DFT results

r2SCAN+rVV10 gives the reaction O-H* + MoF6 → O-MoF5* + HF on Si0.5Ge0.5(100), with OH on each dimer's Si and H on its Ge, on alternate sides of the row (1.22 nm² cell) (remark: one random arrangement of the alloy) a length of the new Mo-O bond in the product of 1.83 Å.
r2SCAN+rVV10 predicts that the reaction O-H* + MoCl5 → O-MoCl4* + HCl on hydroxylated hexagonal La2O3(0001), with 10.0 OH per nm² (1.20 nm² cell) (remark: the slab has a lower form; the surface has many forms, and lower ones may exist) has a length of the new Mo-O bond in the product of 1.68 Å.
r2SCAN+rVV10 gives the reaction Mo(CO)6 → Mo(CO)5* + CO on α-cristobalite SiO2(101) with 4.9 Si-H per nm² (1.63 nm² cell) a length of the new Mo-O bond in the product of 2.51 Å.
r2SCAN+rVV10 gives the reaction O-H* + MoCp2H2 → O-MoH(C5H5)2* + H2 (MoCp2H2 = bis(cyclopentadienyl)dihydridomolybdenum) on amorphous Ta2O5 surface with an OH density of 4.7 nm⁻² (1.27 nm² cell) (remark: a structure isn't fully relaxed; one patch of a glass that a learned potential made; the slab has a lower form) a length of the new Mo-O bond in the product of 2.11 Å.
r2SCAN+rVV10 gives the reaction O-H* + MoCl5 → O-MoCl4* + HCl on amino-functionalized HfO2(001) (monoclinic phase, μ-NH2 coverage 3.8/nm², μ-OH coverage 3.8/nm²) (1.06 nm² cell) (remark: the slab has a lower form) a length of the new Mo-O bond in the product of 1.90 Å.